First-principles data

the study of a defect (r2SCAN, against HSE06's band edges) predicts that substitutional cobalt on the zinc site in CdZnSiO4 (space group Pnma, orthorhombic) has an E_form (mid-gap Fermi level, growth conditions favoring the defect) of 0.06 eV.

the study of a defect (r2SCAN+rVV10, against HSE06's band edges, with one trapped carrier's self-interaction removed) predicts that substitutional selenium on the bromine site in Rb6Sn2O3Br4 (space group P-3m1, trigonal) has an E_form (mid-gap Fermi level, growth conditions favoring the defect) of 0.06 eV.

the study of a defect (r2SCAN, against HSE06's band edges) gives hydrogen at an interstitial site in indium tin bromide InSnBr3 (space group Pnma, orthorhombic) an E_form (mid-gap Fermi level, growth conditions favoring the defect) of 0.82 eV.

the study of a defect (r2SCAN, against HSE06's band edges) gives substitutional lead on the bismuth site in yttrium bismuth oxide YBi3O6 (space group R-3, rhombohedral) an E_form (mid-gap Fermi level, growth conditions favoring the defect) of -0.10 eV.